First-principles data

With B3LYP-D4/C-PCM, we obtain for the first intermediate in the aqueous cleavage of the Si-N bond of Si(NH2)F2-N(SiH3)2 (a cluster model of silicon nitride) by H3PO4 (3 further explicit waters, etchant at 1 mol/L, associative path; at this point: adduct) an angle between the new bond and the bond to the leaving group of 88 degrees.